DFT results

gas-phase formation of MoO2(NH2)2 and HBr from MoO2(NH2)Br and NH3 by protonolysis | ωB97X-D3(BJ) | length of the newly formed Mo–N bond in the first product: 1.93 angstrom | Mayer bond index for the Mo-N bond formed in the first product: 1.02 | Hirshfeld stockholder charge on the first product's molybdenum atom: 0.94 e | length of the newly formed H–Br bond in the second product: 1.42 angstrom | Mayer bond order (MBO) of the newly formed H–Br bond in the second product: 0.99
transition state of the gas-phase ligand exchange Mo((CH3)3CN)2(N(CH3)2)2 + SiH2Cl2 → Mo((CH3)3CN)2(N(CH3)2)Cl + SiH2ClN(CH3)2, on the singlet potential energy surface | ωB97X-D3(BJ) | r_Mo–N (breaking bond): 2.22 angstrom | Mayer bond order (MBO) of the Mo–N bond being broken: 0.38 | r_Si–Cl (breaking bond): 2.27 angstrom | Mayer bond order (MBO) of the Si–Cl bond being broken: 0.75 | forming Mo–Cl bond length: 2.75 angstrom | Mayer bond order of the forming Mo-Cl bond: 0.42